DFT results

Ca3FeN3 in P6_3/m, No. 176 by r2SCAN+rVV10 → DOS within ~0.4 eV of EF 0.226 states/eV per atom, highest spin moment of any atom 1.976 Bohr magnetons
Sc3Se in Cmcm, No. 63 by r2SCAN+D3(BJ)-ATM+SOC → theoretical band-gap energy 0.0 eV
Ni11AgZnSb3 in P4mm, No. 99 by HSE06 → DOS within ~0.4 eV of EF 0.416 states/eV per atom
(100)-oriented Mg5Sc4 surface in I4/mmm, No. 139, film thickness 9.4 Å by r2SCAN → DOS within ~0.2 eV of EF 1.027 states/eV per atom
NbPt2 in Immm, No. 71 by HSE06 → DOS within ~0.4 eV of EF 0.438 states/eV per atom
Ag3AsO4 in R3c, No. 161, Cd_Ag center, substitution level 1/12 by PBEsol → cell length c 10.59 angstrom, average bond length at the dopant site (4 nearest neighbors) 2.225 angstrom, volume change per atom 0.007 %
Y2GaSnGe in Cm, No. 8 by LDA → volume per atom 22 Å³ per atom
Nb2RhAu2 in Immm, (001) surface, 14.3 Å film by PBEsol → DOS within ~0.2 eV of EF 0.963 states/eV per atom
PbGeN6Br2 in Pm by LDA (remark: doubtful) → hole effective mass (harmonic mean over directions) 2.005 m_0
Hf2Pt2GaBi in I-42d, No. 122 by PBEsol → bulk modulus K 143 GPa
(010)-oriented Pd2NiTe2 surface in Ibam, No. 72, film thickness 11.3 Å by r2SCAN+rVV10 → DOS within ~0.2 eV of EF 0.503 states/eV per atom
Y2Pd2In in P4/mbm, Li substituting for Pd, 1 in 12 by r2SCAN → a-axis lattice constant 7.750 angstrom, cell length c 3.681 angstrom, average bond length at the dopant site (9 nearest neighbors) 2.991 angstrom, volume change per atom 0.595 %